Calculated properties

Ba₄GeTeBr₂ (P2/m, #10) by SevenNet-l3i5 (machine-learned potential) → V/N 41 Å3/atom
Ba₂Ir₂SO₃ (Pm, #6) by vdW-DF-cx → electronic density of states near the Fermi level (within about 0.4 eV) 0.363 states/eV per atom
BaHfS₃ (R3̄c, #167), neutral V_{S}, 30-atom supercell, referenced to the pure elements by PBEsol → formation enthalpy 3.2 eV
Mn3Si (Fm-3m), (110) surface, 7.9 Å film by PBEsol → net magnetization 0.9 Bohr magnetons per atom